DFT results

hexagonal PRe4 (P6_3/mmc, No. 194) | GGA-PBE | formation energy from the elements -0.08 eV atom⁻¹
tetragonal CeMg5Ru4 (P4/m, No. 83) | r²SCAN | formation energy from the elements -0.06 eV atom⁻¹
tetragonal EuLaNi4P4 (P4/mmm, No. 123) | r²SCAN | formation energy from the elements -1.02 eV atom⁻¹
Cu3PS4 (P-43m) | r²SCANh | formation energy from the elements -0.22 eV atom⁻¹